HSE06 gives Ba2Cu3VS6 [#15] a calculated Eg^dir of 1.65 eV.

HSE06 predicts that In4(P2S6)3 [#14] has a calculated Eg^dir of 2.62 eV.

HSEsol gives NaSrSnNbO6 [F-43m] a calculated Eg^dir of 5.14 eV, a calculated band gap including spin-orbit coupling of 5.10 eV, a density of 5.55 g cm⁻³ and an energy above the lowest-energy combination of other phases of 17 meV/atom.

HSE06 predicts that Ag2MgSnTe4 [#121] has a calculated Eg^dir of 0.84 eV and a calculated band gap including spin-orbit coupling of 0.61 eV.